Task: estimate the r2SCAN ΔSCF on r2SCAN+rVV10 geometries result for a surface Pd atom (bonded to H and 9 Pd; level with the adsorbate-free surface's top heavy atom; one of 3 alike) beside adsorbed atomic H on clean (111) surface of palladium (adsorption density 0.95 nm⁻²).
Answer: core-level Pd 3d5/2 binding energy (from the Fermi level, calibrated to one measured line) 335.06 eV, core-level Pd 3d5/2 binding-energy shift (relative to the substrate's own line) -0.02 eV, initial-state part of the Pd 3d5/2 shift (relative to the substrate's own line) -0.30 eV and final-state (screening) part of the Pd 3d5/2 shift (relative to the substrate's own line) 0.28 eV